Calculations on cation-codoped polar orthorhombic ZrO2 containing Sr (6.25% of cation sites) and W (6.25% of cation sites) (fully relaxed, one Zr28Sr2W2O64 SQS, lowest unconstrained polarization switching pathway found for 32 f.u.) with DFT (r2SCAN) (remark: not checked against measurements; its saddle is one of uniform reversal) yield a ferroelectric switching barrier of 1.6 meV per formula unit.
Calculations on wurtzite AlN co-doped with Li (8.33% of cation sites) and Ta (8.33% of cation sites) (fully relaxed, one Al40Li4Ta4N48 SQS, lowest unconstrained polarization switching pathway found for 48 f.u.) with DFT (PBEsol) (remark: not checked against measurements) yield a ferroelectric switching barrier of 57.5 meV per formula unit.
Calculations on polar orthorhombic HfO2 (space group Pca2_1) with 6.25% of the cations replaced by Al and 3.12% of the anions replaced by H (zero stress, single Hf30Al2O62H2 SQS, homogeneous polarization switching via Pbcm, O ions crossing the cation planes) with HSE06 on r2SCAN+rVV10 geometries (remark: not checked against measurements) yield a ferroelectric switching barrier of 198.1 meV per formula unit.
With HSE06 on r2SCAN+rVV10 geometries, we obtain for cation-codoped polar orthorhombic ZrO2 containing Sr (6.25% of cation sites) and Nb (12.5% of cation sites) (fully relaxed, one Zr26Nb4Sr2O64 SQS, lowest unconstrained polarization switching pathway found for 32 f.u.) (remark: not checked against measurements) a ferroelectric switching barrier of 11.8 meV per formula unit.
Calculations on ZrO2 in the polar orthorhombic phase (space group Pca2_1, No. 29) with uncompensated V_O on 3.12% of O sites ((111) film, in-plane strain -2% (biaxial), Zr32O62 cell, uniform P → −P via Pbcm, O ions crossing cation planes) with DFT (r2SCAN) (remark: not checked against measurements) yield a ferroelectric switching barrier of 107.2 meV per formula unit, a reaction energy of polarization switching, E_final − E_initial, without dopant rearrangement of -1.0 meV per formula unit and a spontaneous polarisation along c, taken as half the switched charge of 63.5 μC/cm2.
Calculations on polar orthorhombic ZrO2 (No. 29) with 3.12% of the anions replaced by C and 3.12% of the O sites vacant to balance charge (stress-free Zr32C2O60 supercell, lowest-barrier unconstrained polarization reversal pathway found in 32 f.u.) with DFT (PBEsol) (remark: not checked against measurements; its saddle is one of uniform reversal) yield a ferroelectric switching barrier of 44.5 meV per formula unit.
Calculations on polar o-HfO2 with 6.25% of the cations replaced by Er and 1.56% of the O sites left vacant as compensation ((001) film, biaxial strain ε = 0%, one Hf30Er2O63 quasirandom cell, lowest-lying unconstrained +P to −P path found, 32 f.u.) with DFT (PBEsol) (remark: not checked against measurements; the path passes a structure below both polar states) yield a ferroelectric switching barrier of 31.0 meV per formula unit.
With r2SCAN+rVV10, we obtain for wurtzite AlN co-doped with Ca (8.33% of cation sites) and Zr (8.33% of cation sites) (-1% biaxially strained (0001) film, disorder represented by a single Al40Ca4Zr4N48 SQS, concerted polarization flip through the flat-layered hexagonal structure) (remark: not checked against measurements) a ferroelectric switching barrier of 432.9 meV per formula unit, a reaction energy of polarization switching, E_final − E_initial, without dopant rearrangement of 16.8 meV per formula unit and a spontaneous polarisation along c, taken as half the switched charge of 127.6 μC/cm2.
With DFT (PBEsol), we obtain for wurtzite AlN co-doped with Ca (16.7% of cation sites) and Zr (16.7% of cation sites) ((0001) film, biaxial strain ε = +1%, one Al32Ca8Zr8N48 quasirandom cell, lowest-lying unconstrained +P to −P path found, 48 f.u.) (remark: not checked against measurements) a ferroelectric switching barrier of 39.2 meV per formula unit.
Calculations on polar o-Hf0.25Zr0.75O2 with 3.12% of the cations replaced by Sr and 1.56% of the O sites left vacant as compensation (fully relaxed, one Zr24Hf7SrO63 SQS, lowest unconstrained polarization switching pathway found for 32 f.u.) with DFT (PBEsol) (remark: not checked against measurements) yield a ferroelectric switching barrier of 32.2 meV per formula unit.
With HSE06 on r2SCAN+rVV10 geometries, we obtain for polar orthorhombic (Pca21) Hf0.25Zr0.75O2 with Si on 3.12% of the cation sites (stress-free, one quasi-random Zr24Hf7SiO64 cell, uniform polarization reversal with the polar and spacer layers swapping roles) (remark: not checked against measurements; may be too low, as this method's own top may lie elsewhere; another path to the same state is lower) a ferroelectric switching barrier of 29.4 meV per formula unit.
With DFT (r2SCAN), we obtain for cation-codoped polar orthorhombic ZrO2 containing Ge (3.12% of cation sites) and Ce (3.12% of cation sites) (stress-free, one Zr30GeCeO64 SQS, homogeneous ferroelectric reversal along the tetragonal-mediated path) (remark: not checked against measurements) a ferroelectric switching barrier of 16.8 meV per formula unit, a reaction energy of polarization switching, E_final − E_initial, without dopant rearrangement of -5.2 meV per formula unit and a spontaneous polarisation along c, taken as half the switched charge of 45.1 μC/cm2.